First-principles data

HSE06 on r2SCAN geometries predicts that an O atom (bonded to 1 In and 2 Ga; 2.69 Å from the defect) at interstitial H (charge +1; as a hydroxyl; nearest metals Ga at 2.4 Å, Ga at 2.4 Å, Ga at 2.4 Å, In at 2.8 Å and In at 2.9 Å) in a-In-Ga-O (cation ratio In:Ga = 2:1) (remark: such values missed their lab check; a learned potential made the glass) has a quadrupole coupling C_Q of ¹⁷O of 4.71 MHz.